r2SCAN + Landauer transport predicts that the Σ31 (51-60) twin boundary in WC-type TaN (remark: this method missed its lab check on pure metals' clean boundaries; a lower structure may exist; sensitive to the cell, as the crystal has few channels; may not be converged) has an area-normalized resistance of 230 fΩ m², a mean electron reflectivity of 88.9 % and a G/A (Landauer) of 0.003860 ×10¹⁵ S/m².
r²SCAN predicts that In$_2$O$_3$ (Ia-3) doped with titanium to 4.8×10²⁰ cm⁻³ (1.56% of the indium sites) (periodic array of neutral dopants, site beside 6 O, at the undoped r2SCAN lattice, site symmetry 2, no spin-orbit coupling) (remark: not checked against measurements; another form is close in energy, and other methods may prefer it) has a Fermi energy measured from the bottom of the conduction band for rigid filling of the undoped host bands with as many electrons of 0.845 eV and a g(E$_F$) of the undoped host in the rigid-band model at equal electron concentration of 1.1e+21 per eV per cm³.
RPBE gives a single Mn adatom on Rh(111) under 1.5% of biaxial tension (remark: not checked against measurements) a lowest hopping diffusion barrier of 0.122 eV.
r2SCAN on r2SCAN+rVV10 geometries gives the adsorbed product of the step AlMe2* → AlMe* + Me* (earlier: AlMe3 monomer dissociates at its bond to Me) on bare Cu(111) (coverage 1.14 per nm²) (remark: the product may have lower forms) a Φ_(surface+adsorbate) of 4.02 eV.
RPBE on r2SCAN+rVV10 geometries predicts that a shorted capacitor of wurtzite Al0.67Sc0.33N (0001) on Pt(111) and under Au(111) (8 cation planes thick, ordered alloy with zigzag chains of the rarer cation, fcc Pt and fcc Au strained to fit the film, abrupt single-domain model, polarized toward the top interface) (remark: the same calculation in HSE06 missed its lab check) has a Φ$_n$ (P pointing away from the interface) of 1.56 eV, an n-type Schottky barrier with polarisation pointing towards the interface of 1.26 eV, a p-type Schottky barrier with polarisation pointing away from the interface of 1.28 eV and a hole Schottky barrier height with polarization pointing toward the interface of 1.57 eV.
r2SCAN with a full core hole predicts that an O atom (neighbours Ga at 1.81 Å (which has 4 O), Ga at 1.83 Å (4 O), Zn at 2.05 Å (5 O)) in amorphous Ga-Zn oxide (Ga:Zn = 2:1) (defect-free, quenched sample 2, 1 eV broadening, energy scale calibrated to ZnO's measured peak) (remark: such values missed their lab check; a learned potential made the glass) has a X-ray absorption onset E$_{onset}$ at the O K edge (0.25 Mb criterion) of 532.54 eV, a center of gravity of the O K-edge absorption from 528 to 548 eV of 538.73 eV, an E$_{peak}$ (O K-edge XAS, peak 1 of 3) of 534.7 eV, a photon energy of O K-edge absorption peak 2 of 3 of 536.3 eV and an O K-edge photoabsorption peak location (no. 3 of 3) of 540.4 eV.
r2SCAN on r2SCAN+rVV10 geometries predicts that reacted acetic acid (split into C2H3O2 (on Y) and H (on O)) on fluorinated bixbyite Y$_2$O$_3$(111) slab with 3.1 bridge-site F atoms per nm² of surface (coverage 0.52 per nm²) (remark: other products may be lower) has a ΔE$_{vac}$ (adsorbate-covered minus adsorbate-free surface) of -0.11 eV.
RPBE//r2SCAN+rVV10 gives the reaction N2H4(g) → NH2* + NH2* (dissociative adsorption; NH2 goes to the N atom and NH2 to the In atom) at two bonded surface atoms (bare In and bare N) on unpassivated clean InN(11-20) surface (1.40 nm² cell) (remark: r2SCAN+rVV10 missed its lab check on barriers; a higher saddle may lie on the way) a forward reaction barrier from the adsorbed state of 3.04 eV, a TS energy vs. separated reactants of 1.99 eV and a ΔE‡_rev of 2.82 eV.
r2SCAN molecular dynamics predicts that one impact of a neutral 50 eV Ar atom on single-layer MoS$_2$ nanosheet (incident at 75° from the normal, on a line that passes 1.74 Å from S at the top and 1.81 Å from S at the top, slab at 0 K, depths below the host's highest atom, negative above it) (remark: one trajectory, not a mean) has a shortest projectile–atom distance in the 125.6 fs snapshot of 3.99 angstrom.
HSE06-D3(BJ) predicts that the band of the Si-O stretch of O bonded to Hf and Si (mixed with the antisymmetric Hf-O stretch of O bonded to Hf and Si; the lower in wavenumber of 2 such; one mode per cell) at the reacting site before the step (O)2HfCl2* + H2O → (O)2HfCl(OH)* + HCl (earlier: HfCl4 binds at O-H and loses Cl as HCl, then the grafted group loses Cl as HCl to another O-H) on amorphous SiO$_2$ with 4.1 OH/nm² (1.5 nm² cell) (remark: one small patch, and a learned potential made the glass) has a mean internuclear distance r of the bonds taking part in the stretch of 1.602 angstrom.
PBEsol predicts that the band of the bend of CH bonded to two C and Ru (mixed with the C-C stretch of CH bonded to two C and Ru; the 4th highest in wavenumber of 6 such; 2 modes per cell) at the reacting site after the step RuCp2 → C10H9Ru* + H* (RuCp2 dissociates at a C-H bond of a ring) on bare Ru(0001) surface (1.0 nm² cell) (remark: not checked against measurements; the product may have lower forms) has an infrared intensity per cell for polarization perpendicular to the surface of 2.7 km/mol.
r2SCAN+rVV10 on r2SCAN geometries gives the recoil ejection of Pt from the surface of bare Pt(111) surface (kick along the outward normal to the Pt atom, which has 9 Pt-Pt bonds to the surface and is outermost, 0.80 nm² cell at 0 K) (remark: the same calculation in r2SCAN missed its lab check on differences between elements' cohesive energies; r2SCAN probably overstates the slab's magnetism) an unrelaxed removal energy of neutral Pt (all atoms fixed) of 7.49 eV.
DD-r2SCAN gives B on C's site next to Sn on C's site in C (space group Fd-3m) (in its lowest form at each charge) (remark: the pair may not be bound) an acceptor level (0/-) above E$_v$ of 2.64 eV, a shift per unit pressure of the (0/-1) defect level measured from the valence band edge, E$_T$ − E$_V$ of 5 meV/GPa and a rate of change with pressure of E$_C$ − E$_T$ for the (0/-1) level of 1 meV/GPa.
r2SCAN+rVV10 predicts that antipolar orthorhombic HfO$_2$ (Pbca) with 6.25% of the cations replaced by Al and 3.12% of the anions by H (stress-free, one quasi-random Hf30Al2O62H2 cell) has a crystal volume per cation-sublattice site of 32.32 Å³.
RPBE-D3//r2SCAN+rVV10 predicts that EtOH adsorbed on GaN(0001), with H on three in four of the top Ga atoms (coverage 0.95 per nm², intact) (remark: not checked against measurements; the slab has an unscreened polarization field) has an E$_{slab}$+ads − E$_{slab}$ − E$_{ads}$,free of -1.29 eV.
RPBE//r2SCAN+rVV10 gives the reaction 1/2 S2(g) → S(surface) on Mo(211) surface carrying 8.3 adsorbed sulfur atoms per nm², with no termination before adsorption (0.97 nm² cell) (remark: r2SCAN+rVV10 missed its lab check; a rebuilt layer, which a real surface needn't reach; r2SCAN+rVV10's magnetism here may be an artefact) a mean energy change of the reaction on going from zero to this coverage of -2.79 eV and an average reaction energy from 6.2 per nm² to this coverage of -2.27 eV.
HSE06 ΔSCF on r2SCAN geometries predicts that an O atom (neighbours Ga at 1.95 Å (which has 4 O), In at 2.09 Å (4 O), In at 2.26 Å (5 O), In at 2.43 Å (6 O); 2.96 Å from the defect) at an O vacancy holding one H (charge +1; as H on metal; the missing O was bonded to 2 In and 2 Ga; nearest metals Ga at 1.9 Å, In at 2.3 Å, Ga at 2.5 Å, In at 2.8 Å and Ga at 3.6 Å) in a-InGaZnO (In:Ga:Zn = 2:3:1) (remark: not checked against measurements; a learned potential made the glass; without the cell's charged background, about 0.2 eV higher per unit of positive charge) has a ΔE$_B$(O 1s) with respect to the pristine-film O average of 0.73 eV.
rev-vdW-DF2 gives a single scandium solute atom on a substitutional site 4.6 Å below the (110) surface of niobium a Sc height above the topmost atoms of the clean surface of -4.54 angstrom, a shift of Sc from its lattice site of 0.04 angstrom, a nearest Sc–Nb separation of 2.91 angstrom, a Sc Bader charge of 1.13 e and a maximum host-atom displacement Δr$_{max}$ of 0.10 angstrom.
ωB97M-V//ωB97X-D3(BJ) gives gaseous Cr(CO)3(PMe3) (name: tricarbonyl(trimethylphosphine)chromium) (remark: not checked against measurements; a ground state's spin is unsure) an EA_ad of 0.80 eV.
r²SCAN gives the C–H complex ($\mathrm{C_{N}}$–$\mathrm{H_{i}}$) in wurtzite aluminium nitride (charge +4, C1 symmetry, local vibrational mode: the 4th highest of 4, mainly a stretch of N-C) (remark: the structure may be metastable in r2SCAN; may lie within the host's longitudinal optical band) a ¹²C→¹³C isotope shift of the harmonic frequency for the defect's C atom of -17.0 cm⁻¹ and a ν$_{harm}$(¹⁵N) − ν$_{harm}$(¹⁴N) for substitution of one N at a distance of 1.50 Å from the defect C of -10.3 cm⁻¹.
rev-vdW-DF2 gives N2 adsorbed on Al/Cu-terminated η2-CuAl(001) (axes b < c < a) (remark: this method missed its lab check on binding energies) a harmonic Gibbs free energy of adsorption at 10 Pa and 200 °C of 0.83 eV, a harmonic Gibbs free energy of adsorption at 10 Pa and 300 °C of 1.04 eV and a harmonic Gibbs free energy of adsorption at 10 Pa and 400 °C of 1.24 eV.
PBEsol on HSE06 geometries predicts that a vanadium substitutional on Si in sinoite (disilicon dinitride oxide) (charge -1, spin 1, about C1 symmetry, nucleus: Si with 1 O at 1.63 Å and 3 N at 1.67 to 1.74 Å, 3.02 Å from the atom with the most spin) has a Voronoi atomic spin population ρ of 0.008 electrons.
PBEsol on rescaled r2SCAN geometries gives a self-supporting film (orientation (100), thickness 0.21 nm) of dimolybdenum nitride (Mo$_2$N) (space group I4$_1$/amd, no. 141) (1 atomic layer, 300 K, current along [010]) (remark: not checked against measurements) a ballistic conductance normalised to width of 4.40 G₀/nm, an area-normalized ballistic conductance of 1.61 ×10¹⁵ S/m², a (G$_{bal}$/A)/(G$_{bal}$/A)_bulk of 1.69, a conductivity normalised by its bulk value at the same constant τ of 2.13 and a proportion of the ballistic conductance G$_{bal}$ in the spin channel with the higher transmission of 50 %.
DD-PBE0 on HSE06 geometries predicts that the C–Sc complex ($\mathrm{C_{O}}$–$\mathrm{Sc_{Hf}}$) in polar orthorhombic hafnium(IV) oxide (space group Pca2$_1$, no. 29) (charge 0, spin 1/2, on the O site with 3 Hf at a mean 2.10 Å, about C1 symmetry, nucleus: Sc with 6 O at 2.05 to 2.31 Å and 1 C at 2.21 Å, part of the defect, 2.21 Å from the atom with the most spin) (remark: transition-metal guests' couplings missed their lab check; this charge is never the stable one; the electron may be partly the host's own) has a scandium-45 isotropic hyperfine constant of 0.43 MHz and an axial anisotropic part b of the scandium-45 hyperfine tensor (A∥ = a + 2b) of 4.44 MHz.